{"compound": "MgCd2O3", "space_group": "Immm", "method": "GGA-PBEsol", "calculated bandgap [eV]": 0.32}
{"compound": "NaH2N", "space_group": "P-421m", "system": "-0.5% biaxial strain in the (001) plane", "method": "rVV10", "calculated bandgap [eV]": 2.36}
{"compound": "Ag2CdGeS4", "space_group": "I-42m", "system": "-1% uniaxial strain along [100]", "method": "B3LYP", "calculated bandgap [eV]": 1.94, "experiment": "unstrained Ag2CdGeS4 (orthorhombic, Pna2_1, Pna21): band gap = 2.32 eV"}
{"compound": "Pt8NiPd", "space_group": "P4/m", "system": "+1.6% biaxial strain in the (001) plane", "method": "rev-vdW-DF2", "calculated bandgap [eV]": 0.00}
{"compound": "Ga₂CuLiSe₄", "space_group": "No. 121", "method": "DFT-LDA", "calculated bandgap [eV]": 0.53}
{"compound": "GeS₂", "space_group": "No. 43", "method": "HSE06 hybrid DFT", "calculated bandgap [eV]": 3.65, "experiment": "GeS2 (amorphous, glass): optical gap = 3.2 eV (approximate)"}
{"compound": "CoIrSi₂", "space_group": "No. 31", "system": "on the lattice of IrPdSi2", "method": "GGA-PBEsol", "calculated bandgap [eV]": 0.00}
{"compound": "ordered Mg₀.₄Zn₀.₆S", "space_group": "No. 160", "method": "B3PW91", "calculated bandgap [eV]": 3.84}
{"compound": "CuNa₂RbO₂", "space_group": "No. 107", "method": "HSE06 hybrid DFT", "calculated bandgap [eV]": 3.28}
{"compound": "ordered GaP₀.₂As₀.₆Sb₀.₂", "space_group": "No. 160", "system": "on the lattice of In5PAs3Sb", "method": "HISS+SOC", "calculated bandgap [eV]": 0.00}
{"compound": "NiIr₅", "space_group": "No. 123", "system": "+2% biaxial strain in the (110) plane, other dimensions held", "method": "HSE12", "calculated bandgap [eV]": 0.00}
{"compound": "Pt₃Fe₃Sb₂As", "space_group": "No. 174", "method": "HSE06 hybrid DFT", "calculated bandgap [eV]": 0.00}